Within PET-OMAD-S (machine-learned potential), Zr4BiAs3Se4 [Cm, No. 8] is found to have a ΔH_f of -1.05 eV per atom. Within SOGGA, MnNi5 [Cmmm, No. 65] is found to have a ΔH_f of -0.05 eV per atom. Within SG4, BeZn3S2Se2 [R3m] (remark: doubtful: it includes the strain energy of another functional's geometry) is found to have a ΔH_f of -0.71 eV per atom. Within LDA, Mg2BeHgTe4 [P-42m, No. 111] (remark: doubtful: it includes the strain energy of another functional's geometry) is found to have a ΔH_f of -0.50 eV per atom. Within r²SCAN, BaInAlTe4 [P4/nbm, No. 125] is found to have a ΔH_f of -1.04 eV per atom. Within MACE-MPA-0 (machine-learned potential), TiPdCuGa [F-43m, No. 216] is found to have a ΔH_f of -0.46 eV per atom. TaIrNiZn [I-4m2] was studied in LDA, where its ΔH_f equals -0.43 eV per atom. Al3InAsSb3 [Cm, No. 8] was studied in PET-OMat-S (machine-learned potential), where its ΔH_f equals -0.19 eV per atom. Ti2Fe3S4 [Cm, No. 8] was studied in r²SCAN (remark: doubtful), where its ΔH_f equals -0.84 eV per atom. Within WC, W4Ag [I4/m, No. 87] (remark: doubtful: it includes the strain energy of another functional's geometry) is found to have a ΔH_f of 0.46 eV per atom. In3B2P2Sb3 [R3m, No. 160] was studied in r²SCAN+SOC (remark: doubtful: it includes the strain energy of another functional's geometry), where its ΔH_f equals 0.30 eV per atom. Within GGA-PBEsol, Mg2Be3S4Se [Imm2, No. 44] is found to have a ΔH_f of -1.10 eV per atom. Within WC, Y6Ge3Se2S [C2/m] (remark: doubtful: it includes the strain energy of another functional's geometry) is found to have a ΔH_f of -1.49 eV per atom. Within rev-vdW-DF2, BiHAt2 [P63/mmc, No. 194] is found to have a ΔH_f of -0.08 eV per atom. Within LDA, Sc2LiCuO4 [R-3m, No. 166] (superlattice with 2/2 periodicity) (remark: doubtful: it includes the strain energy of another functional's geometry) is found to have a ΔH_f of -2.97 eV per atom. Within HSE, Ta4Zr2C3 [P3m1, No. 156] (remark: doubtful: it includes the strain energy of another functional's geometry) is found to have a ΔH_f of -0.71 eV per atom. Within HSE, HfCuSn [P-6m2, No. 187] is found to have a ΔH_f of -0.28 eV per atom. Within HSE06+D3(BJ), HfMoS4 [Pm, No. 6] is found to have a ΔH_f of -1.21 eV per atom. AuCuInGaSe4 [I-4, No. 82] was studied in optPBE-vdW, where its ΔH_f equals -0.37 eV per atom. Within r²SCAN, Ta10NiPt [C2/m, No. 12] is found to have a ΔH_f of -0.13 eV per atom. Li2PbBr4 [C2/m] was studied in TM (remark: doubtful: it relaxed to a cell whose proportions differ from the given one's by over 8%), where its ΔH_f equals -1.42 eV per atom. Within rMS-RPBEl, In2Al2SSe3 [Cm, No. 8] (remark: doubtful: it includes the strain energy of another functional's geometry) is found to have a ΔH_f of -0.62 eV per atom. Within r²SCAN, Zn3SSe2 [Cc, No. 9] is found to have a ΔH_f of -0.89 eV per atom. Within HSE, In5GaP4Sb2 [C222, No. 21] is found to have a ΔH_f of -0.26 eV per atom.